DFT results

- Zn2PBr, sheet, two layers, turned 180°, Br over Zn: RPBE (remark: doubtful) conduction band minimum below the vacuum level 3.79 eV
- Mg3Zn3SSe5 (space group Cm), 2 + 2 superlattice: HSE06@PBE theoretical bandgap 2.82 eV
- GeBiSbS4, sheet, two layers, turned 180°, S over Ge: HSE03 (remark: doubtful: the step to a band edge, which was taken from another method's bands, may not hold here) work function Φ 6.51 eV
- tungsten disulfide, sheet, two layers, parallel, S over W: PBE+D3(BJ) cell parameter a 3.158 Å, average nearest-neighbor distance ⟨dNN⟩ 2.409 Å, out-of-plane distance between the outermost atoms 9.215 Å, interlayer separation d (center to center) 6.065 Å
- In6AsPSb4 (space group P3m1), 1 + 1 superlattice: PET-OMAD-S (machine-learned potential) cell volume per atom 31.9 Å^3/atom
- ordered MoS1.5Se0.5 (space group #156): PBE+D3(BJ) static dielectric constant 13.5
- Sc2V2AlGaAs2 (space group P21), 2 + 2 superlattice: PBEsol cell volume per atom 16.2 Å^3/atom
- ZnCdC2O6 (space group #155), 2 + 2 superlattice: rVV10 harmonic mean of the directional hole effective masses 2.098 mₑ